First-principles data

| formula | symmetry | system | functional | remark | result | measured |
|---|---|---|---|---|---|---|
| Mg4ZrSnO8 | P2/m, #10 | - | r²SCAN+D3(BJ) | - | cell volume per atom 11.1 Å^3/atom | - |
| MgY2ScN | P4/mmm, #123 | - | HISS | - | cell volume per atom 21.5 Å^3/atom | - |
| CuSnBi | F-43m, #216 | under 3 GPa | PBEsol+D3(BJ) | - | frequency of the lowest Γ-point optical mode (negative values denote imaginary frequencies) 108.7 1/cm | - |
| CSi2Ge3 | Imm2, #44 | - | PET-OMAD-S (machine-learned potential) | - | θD from the mean sound velocity 460.6 K | - |
| Ba4Hf3O10 | I4/mmm, #139 | +1.5% shear deformation between [100] and [001] | hybrid DFT (HSE06) | without LO-TO splitting | highest-frequency Γ mode without LO–TO splitting 713 1/cm | - |
| PtNiO4 | P2/m | - | HSE06+D3(BJ) | - | formation enthalpy -0.47 eV per atom | - |
| Nb2Cr3Mo | R-3m, #166 | - | hybrid DFT (HSE06) | - | density of states within about 0.2 eV of the Fermi energy 0.576 states/eV per atom | - |
| CaZnGa2Al | I-4m2, #119 | +3% equibiaxial strain in (001), other strain components zero | r²SCAN+SOC | - | density of states within about 0.2 eV of the Fermi energy 0.221 states/eV per atom; strain energy Es 15.74 meV atom⁻¹; average of the two in-plane principal stresses (tension taken as positive) 4.119 GPa | - |
| SrP | Immm, #71 | keeping the SrAs lattice | PET-OMat-S (machine-learned potential) | - | frequency of the lowest Γ-point optical mode (negative values denote imaginary frequencies) 99.55 1/cm | - |
| H3SBr | R3m, #160 | under uniaxial strain of +3% in the [1-100] direction, other dimensions fixed | rVV10 | without LO-TO splitting | highest-frequency Γ mode without LO–TO splitting 2126 1/cm | - |
| YLuNi2Sb2 | P-4m2, #115 | superlattice period 1 + 1 | DFT (r2SCAN) | - | mean κ_lat (T = 300 K) 6.559 W m⁻¹ K⁻¹; lattice thermal conductivity perpendicular to the c axis at room temperature 6.590 W m⁻¹ K⁻¹; phonon thermal conductivity along the c-axis at room temperature 6.495 W m⁻¹ K⁻¹; κl,avg (300 K, no isotope scattering) 6.667 W m⁻¹ K⁻¹ | - |
| LaAu4 | I4/mmm | - | PET-OMat-S (machine-learned potential) | - | cell volume per atom 22.1 Å^3/atom | - |
| In2Te | Cmcm | +2% biaxial strain in the (100) plane | DFT (r2SCAN) | - | longest Te bond length in the first coordination shell 3.252 Å; perpendicular strain ε⊥ along the (100) normal -1.193 % | - |
| Ti3Cu4Ga2 | P-62m, #189 | - | MACE-MPA-0 (machine-learned potential) | - | elastic stiffness constant C44 70.50 GPa; Hill-averaged Poisson ratio 0.321; longitudinal wave speed cL in a polycrystal 5.433 km/s; vt (polycrystal) 2.791 km/s; θD from the mean sound velocity 381.1 K | - |
| WIr7 | Fm-3m, #225 | - | BEEF-vdW | - | bulk elastic modulus 331 GPa | - |
| 27R-SiC | R3m | -3% uniaxial strain along [1-100] | SOGGA | - | strain energy Es 13.78 meV atom⁻¹; uniaxial stress (+ tensile, − compressive) -14.23 GPa | - |
| GaAl3N4 | P-4m2 | - | DFT (r2SCAN) | - | cell volume per atom 10.7 Å^3/atom | - |
| LaBrClI | Pm, #6 | +1.12% shear deformation between [100] and [010] | SevenNet-l3i5 (machine-learned potential) | - | strain energy Es 0.225 meV atom⁻¹; τ_shear 0.193 GPa | - |
| Cd4S2SeTe | P3m1 | - | PET-OMat-S+D3(BJ) (machine-learned potential) | - | Hill-averaged shear modulus GH 9.47 GPa; E_Hill 26.72 GPa; elastic stiffness constant C11 67.46 GPa; elastic stiffness constant C12 42.38 GPa; elastic stiffness constant C13 37.23 GPa; elastic stiffness constant C33 78.25 GPa | - |
| CuSn3O4 | Pmm2, #25 | - | optB88-vdW | doubtful: it includes the strain energy of another functional's geometry | formation enthalpy -1.28 eV per atom | - |
| LiCdInSe3 | Cm, #8 | - | DFT (r2SCAN) | - | cell volume per atom 27.1 Å^3/atom | - |
| 1T-hafnium diselenide | - | - | r²SCAN+D3(BJ) | doubtful | phonon thermal conductivity along the c-axis at room temperature 1.919 W m⁻¹ K⁻¹ | - |
| Al3BN3Sb | P3m1, #156 | - | hybrid DFT (HSE06) | - | cell volume per atom 12.7 Å^3/atom | - |
| CaHfV2O8 | I-4m2 | - | LDA+U | - | calculated direct band gap 2.724 eV | - |
| AgZrRuRh | F-43m, #216 | - | HSEsol | without LO-TO splitting | highest-frequency Γ mode without LO–TO splitting 183 1/cm | - |
| Au2SnSb | R-3m, #166 | - | HSE12s | - | cell volume per atom 23.1 Å^3/atom | - |
| TaW3 | Immm, #71 | - | r²SCAN+SOC | - | cell volume per atom 16.3 Å^3/atom | - |
| TaMoW2 | Fm-3m, #225 | keeping the TaNbW2 lattice | DFT (PBEsol) | - | density of states within about 0.2 eV of the Fermi energy 0.393 states/eV per atom; average electron speed at the Fermi level 7.620 10⁵ m/s; direction-averaged Drude plasma frequency 7.020 eV; direction-averaged ρλ 8.949 10⁻¹⁶ Ω m² | - |
| chalcopyrite copper aluminum telluride | - | -2.4% equibiaxial strain in (001), other strain components zero | hybrid DFT (HSE06) | - | calculated band gap 2.29 eV | unstrained CuAlTe2 (I-42d): band gap = 2.06 eV (approximate) |
| CdSrBiAsO6 | R3, #146 | - | DFT (r2SCAN) | - | cell volume per atom 13.1 Å^3/atom | - |
| Rb2CuAuO4 | Amm2, #38 | - | HSE06+BSE | - | lowest direct exciton binding energy 2.622 eV | - |
| KLaCs2I6 | R3, #146 | - | PBEsol+D3(BJ) | doubtful: it includes the strain energy of another functional's geometry | formation enthalpy -1.85 eV per atom | - |